DFT results

cubic GaSb(111)A on top of hexagonal SrCuAs(0001), lattice match 2; r2SCAN+rVV10 with HSE06 band edges; ΔEv (GaSb relative to SrCuAs) -0.340 eV; ΔEc (GaSb relative to SrCuAs) -0.250 eV
orthorhombic CaTiO₃(100) on top of monoclinic LaTaO₄(100), lattice match 3; r2SCAN+rVV10 with HSE06 band edges; ΔEv (CaTiO₃ relative to LaTaO₄) -0.268 eV; ΔEc (CaTiO₃ relative to LaTaO₄) -1.34 eV
trigonal GeO₂(101̄0) on top of orthorhombic CsS(011); r2SCAN+rVV10 with HSE06 band edges; ΔEv (GeO₂ relative to CsS) -4.71 eV; ΔEc (GeO₂ relative to CsS) -1.98 eV
cubic Co₂MnSi(111)/cubic Li₂S(111) stack; r2SCAN+rVV10 with HSE06 band edges (remark: this method failed a lab check: a barrier's change between two metals on one substrate); Schottky barrier to the conduction band 1.22 eV; Schottky barrier to the valence band 3.11 eV
cubic Pd(111)/hexagonal Ti₂AlC(0001); r2SCAN+rVV10; work of separation per unit area 5.70 J m-2; shortest interatomic distance across the interface 2.38 Å; contact potential 0.564 eV
tetragonal Nb₃Si(100)/hexagonal Na₃Sb(101̄1); r2SCAN+rVV10 (remark: this method failed a lab check: work of separation); work of separation per unit area 1.34 J m-2
hexagonal LaGa₂(101̄1)/cubic NaF(100); r2SCAN+rVV10; shortest interatomic distance across the interface 2.56 Å; interfacial dipole 1.91 eV
tetragonal GeO₂(101)/cubic Na₂Te(111); r2SCAN+rVV10; work of separation per unit area 0.644 J m-2; shortest interatomic distance across the interface 2.24 Å; interfacial dipole 1.98 eV
cubic TmAu(100)/tetragonal SnO₂(100) stack, lattice match 3; r2SCAN+rVV10 with HSE06 band edges (remark: this method failed a lab check: a barrier's change between two metals on one substrate; 4f levels left out); Schottky barrier to the conduction band -0.872 eV; Schottky barrier to the valence band 3.72 eV
orthorhombic AlO₂H(100)/monoclinic CaAl₄O₇(100); r2SCAN+rVV10; work of separation per unit area 0.720 J m-2; shortest interatomic distance across the interface 1.66 Å; interfacial dipole 0.309 eV
trigonal Nb₂YK₂CsO₈ (P3̄, #147); r²SCAN; volume per atom 18 Å³ per atom
cubic K(111)/tetragonal CuAl₂(110); r2SCAN+rVV10; work of separation per unit area 0.989 J m-2; shortest interatomic distance across the interface 3.27 Å; contact potential -2.26 eV
ZrO₂(001) (baddeleyite type)/Ta(110) interface; r2SCAN+rVV10 (remark: this method failed a lab check: a work of adhesion's change between two substrates); interface separation energy 2.56 J m-2; Wad (capped at 2γ_metal) 2.56 J m-2; contact angle (CA) 96.0 deg
C2/c Nb2O5(100) on R3m MoS2(0001); r2SCAN+rVV10; work of separation per unit area 0.376 J m-2; shortest interatomic distance across the interface 3.00 Å; interfacial dipole 0.188 eV
cubic Li₂S(111) on top of cubic CdS(111)B, lattice match 3; r2SCAN+rVV10 with HSE06 band edges; ΔEv (Li₂S relative to CdS) -0.644 eV; ΔEc (Li₂S relative to CdS) 1.57 eV
monoclinic Ta₄CN (C2/m, #12); r2SCAN+rVV10; volume per atom 13 Å³ per atom
a-Al₂Be₂O₅ on a GaN substrate; r2SCAN with hybrid band edges (remark: a learned potential made the glass; this method failed a lab check: barrier for electrons); ΔEc (Al₂Be₂O₅ relative to GaN) 2.78 eV
rhombohedral RbHoS₂(112̄0)/tetragonal Bi₂O₂Se(101); r2SCAN+rVV10; work of separation per unit area 0.742 J m-2; shortest interatomic distance across the interface 2.22 Å; interfacial dipole 0.478 eV
cubic NaBr(100)/rhombohedral GeTe(112̄0); r2SCAN+rVV10; work of separation per unit area 0.275 J m-2; shortest interatomic distance across the interface 3.27 Å; interfacial dipole -0.135 eV
cubic NaCl(100)/tetragonal Sm₂O₂Te(101), lattice match 3; r2SCAN+rVV10; work of separation per unit area 0.638 J m-2; shortest interatomic distance across the interface 2.31 Å; interfacial dipole 0.842 eV
hexagonal TaB₂(101̄2)/cubic BP(100) stack, lattice match 2; r2SCAN+rVV10 with HSE06 band edges (remark: this method failed a lab check: a barrier's change between two metals on one substrate); Schottky barrier to the conduction band 1.26 eV; Schottky barrier to the valence band 0.689 eV
orthorhombic Ca₃AsN(110) on top of orthorhombic Ag₂GeS₃(010); r2SCAN+rVV10 with HSE06 band edges; ΔEv (Ca₃AsN relative to Ag₂GeS₃) 1.62 eV; ΔEc (Ca₃AsN relative to Ag₂GeS₃) 1.63 eV
monoclinic Pt₆Si₅(001)/cubic Ar(111); r2SCAN+rVV10 (remark: this method failed a lab check: work of separation); work of separation per unit area 0.180 J m-2
trigonal MgBr₂(0001)/rhombohedral La₂GeI₂(0001); r2SCAN+rVV10; work of separation per unit area 0.158 J m-2; shortest interatomic distance across the interface 3.78 Å; interfacial dipole -0.0215 eV